First-principles data

| compound | space group | system | functional | remark | result |
|---|---|---|---|---|---|
| one added water molecule (whole or as two hydroxyls) in amorphous In-Zn oxide (In:Zn = 1:3) | - | at a site beside a void where it rests at charge 0 as two hydroxyls, with O bonded to Zn at 1.96 Å, Zn at 2.08 Å, Zn at 2.48 Å, and O bonded to Zn at 2.07 Å, In at 2.16 Å, Zn at 2.37 Å | HISS | a learned potential made the glass; not checked against measurements, and a related check on crystals missed; one site in one model | energy change on splitting the molecule into two hydroxyl groups -0.66 eV |
| amorphous In2O3 (a-In2O3) | - | In atom (bonded to 6 O at 2.10 to 2.59 Å), undefected host, quenched structure no. 3 | r2SCAN | such values missed their lab check, which had only other elements; a learned potential made the glass | ¹¹⁵In quadrupolar coupling constant C_Q -259 MHz; EFG asymmetry parameter η 0.67 |
| the gas-phase dissociative electron attachment e⁻ + GeH2(iBu) → GeH(iBu)⁻ + H | - | - | B2GP-PLYP-D3(BJ)//ωB97X-D3(BJ) | not checked against measurements | 0 K thermochemical threshold energy 1.52 eV |
| bare a-Al2O3 | - | reaction Al(acnac)* + Hacnac(g) → Al(acnac)2* + H* (on O) (acnac = 4-iminopent-2-en-2-olate) at a top Al atom (originally bonded to 3 O), 1.11 nm^2 surface supercell | rev-vdW-DF2//r²SCAN+rVV10 | not checked against measurements; a state may be metastable; crowded by its periodic images; one patch of a glass that a learned potential made | reaction energy of the ligand's uptake -1.97 eV |
| free-standing fluorite-type CeO2 (Fm-3m) nanosheet with (111) faces and 5 cation layers | - | 1 H2O adsorbed on each surface per 51 Å² cell | r²SCAN+rVV10 | not checked against measurements | CN_eff (cation layer 1 from the surface, two-face average) 7.1; CN_eff (cation layer 2 from the surface, two-face average) 8.0; CN_eff (cation layer 3 from the surface, two-face average) 8.0 |
| wet-etch step in which aqueous NH2O⁻ breaks the Si-O bond of the SiO2 cluster model Si(OH)F2-OSiH3 | - | explicit solvation by 3 further H2O, 1 mol dm⁻³ etchant, associative mechanism as an alternative to the lowest route found | LC-ωPBE-D3(BJ)/SMD//B3LYP-D4 | this method missed its lab check | effective activation Gibbs energy at 25 °C (maximum rise above the lowest preceding minimum, reactants included) 97.6 kJ/mol |
| Ge | Fd-3m | interstitial H at the coherent twin boundary on (111), charge +1, relative to its lowest site in the bulk | r²SCAN (VASP) | not checked against measurements | E_site at d = 0.0 Å from the fault center (next to 2 Ge) -0.097 eV; E_site at d = 0.3 Å from the fault center (next to 1 Ge) 0.508 eV; E_site at d = 1.7 Å from the fault center (next to 2 Ge) -0.025 eV; E_site at d = 3.3 Å from the fault center (next to 2 Ge) 0.013 eV; E_site at d = 5.0 Å from the fault center (next to 2 Ge) 0.001 eV; E_site at d = 7.1 Å from the fault center (next to 1 Ge) 0.804 eV |
| the gas-phase silylation Hf(CH3O)4 + Si2H6 → Hf(CH3O)3(SiH3) + SiH3OCH3 | - | - | ωB97X-D3(BJ) | - | Hf–Si internuclear separation for the new bond in the first-listed product 2.73 angstrom; first-product Mayer bond order for the newly created Hf–Si bond 0.85; Hirshfeld atomic charge of hafnium in product 1 0.76 e; length of the newly formed Si–O bond in the second product 1.65 angstrom; Mayer's bond order for the new silicon-oxygen bond in the second-listed product 1.13; Hirshfeld charge of the silicon atom in the second product 0.38 e |
| non-crystalline TiO2 with 4.1 surface OH groups per square nanometer | - | reaction [C4H9O3P]H* + Ru(EtCp)2 → [C4H9O3P]Ru(EtCp)* + EtCpH (Ru(EtCp)2 = bis(ethylcyclopentadienyl)ruthenium) at a full inhibitor layer of butylphosphonic acid (bound by BuPO3H2 + OH* → PC4H10O3* + H2O; 3.4 per nm²), less one molecule per cell,, supercell area 1.46 nm², p_gas = 10 Pa | transition-state theory on r²SCAN+rVV10 | not checked against measurements; from a constrained structure, not a true saddle; one patch of a glass that a learned potential made; the reference layer relaxed to a lower form; with estimated vibrations | log10(A / s⁻¹) for the reaction from the adsorbed state at 250 °C 12.7 |
| the fourth transition state in the aqueous cleavage of the Si-N bond of Si(NH2)2F-NHSiH3 (a cluster model of silicon nitride) by acid hydrolysis with H3O⁺ | - | 6 further explicit waters, etchant at 1 mol/L, associative path; at this point: Si-O forms | B3LYP-D4/C-PCM | - | internuclear distance of the scissile Si–N bond to the leaving group 1.738 angstrom; imaginary frequency magnitude 60 1/cm; interatomic distance r(Si-O) for the developing bond 2.381 angstrom; angle between the incoming and leaving groups at the reaction center 177 degrees |
| one Mo atom on free-standing monolayer graphene with a V2 defect singly H-terminated at all 4 rim sites | - | - | HSE06+rVV10 on r²SCAN+rVV10 geometries | not checked against measurements; a lower state that displaces an atom of the sheet isn't counted | energy barrier for passing through the monolayer from its lowest-energy site 3.40 eV |
| monoclinic hafnium oxide | P2_1/c | hydrogen-nitrogen pair (H(i)–N(i)), charge -1, spin 1/2, about C1 symmetry, nucleus: N with 1 H at 1.01 Å and 3 Hf at 2.21 to 2.32 Å, part of the defect and with the most spin | HSE06 | this charge is never the stable one | ¹⁴N A-tensor eigenvalue of smallest magnitude -2.61 MHz; ¹⁴N HFC principal value A_ii (second largest in magnitude) -3.71 MHz; ¹⁴N HFC tensor principal value of greatest magnitude 87.7 MHz; core polarisation term of the ¹⁴N isotropic HFCC -30.6 MHz |